Simulation summary

substrate-free HfO₂ film with a thickness of 6 cation layers, cut parallel to the (010) plane of the polar Pca21 crystal, polar axis c, at -1.5% biaxial strain, bare by r2SCAN+rVV10 (remark: not checked against measurements) -> bulk stress σxx at the same strain (x along the 4.96 Å in-plane cell edge, tension positive) -6.73 GPa, σ22 for bulk material strained to match the film (axis 2 in-plane and perpendicular to the 4.96 Å cell edge, tension positive) -6.95 GPa, absolute value of the bulk shear stress τxy at the film's strain (x along the 4.96 Å lattice vector, z along the film normal) 0.01 GPa, longitudinal surface stress along the 4.96 Å edge of the surface cell (negative if compressive) 3.86 N/m, surface stress component perpendicular to the 4.96 Å axis (positive in tension) 4.62 N/m, magnitude of the surface shear stress along the 4.96 Å cell edge 0.02 N/m